First-principles data

monoclinic Zr2Cr3Mn intermetallic [No. 12], (1 1 0) slab, outermost layer a half layer of Cr, subsurface Zr | r2SCAN | moment within spheres of topmost atoms (Cr): 3.55 μB | moment within spheres of topmost atoms (Mn): 3.30 μB
monoclinic yttrium iridium fluoride (YIrF7) [No. 14], (1 0 0) slab, outermost layer F, subsurface F | r2SCAN | moment within spheres of topmost atoms (Ir): 0.46 μB
tetragonal Fe2Pd3Au intermetallic [No. 123], (1 0 0) slab, outermost layer a half layer of Fe2Au, subsurface 3 Pd | r2SCAN | moment within spheres of topmost atoms (Fe): 3.28 μB | moment within spheres of topmost atoms (Pd): 0.31 μB
Ti [Fmmm], (001) surface, ending in Ti over Ti | r2SCAN | moment within spheres of topmost atoms (Ti): 1.09 μB
orthorhombic barium silver vanadium sulfide (BaAg2VS4) [No. 23], (0 1 1) slab, outermost layer a half layer of Ba, subsurface S | r2SCAN | moment within spheres of topmost atoms (V): 0.92 μB
orthorhombic manganese boride (Mn3B) [No. 63], (0 2 1) slab, outermost layer Mn, subsurface MnB | r2SCAN | moment within spheres of topmost atoms (Mn): 3.80 μB
tetragonal strontium cobalt nitride (Sr2CoN2) [No. 139], (0 0 1) slab, outermost layer Sr, subsurface N | r2SCAN | moment within spheres of topmost atoms (Co): 2.06 μB
rhombohedral barium manganese scandium oxide (Ba4Mn3ScO12) [No. 166], (10-11) slab, outermost layer a half layer of Sc, subsurface Ba | r2SCAN | moment within spheres of topmost atoms (Mn): 1.67 μB
GdNiP [P63/mmc], (10-14) surface, ending in NiP over 2 Gd | r2SCAN | moment within spheres of topmost atoms (Gd): 7.12 μB
orthorhombic barium calcium manganese telluride (BaCaMnTe3) [No. 63], (1 3 0) slab, outermost layer Mn, subsurface Ba | r2SCAN+rVV10 | moment within spheres of topmost atoms (Mn): 4.26 μB
trigonal strontium iridium oxide (SrIr2O6) [No. 162], (10-11) slab, outermost layer 2 O, subsurface Ir | r2SCAN | moment within spheres of topmost atoms (Ir): 0.56 μB
Mo6Fe7 [R-3m], (10-11) surface, ending in Mo over Fe | r2SCAN | moment within spheres of topmost atoms (Fe): 3.08 μB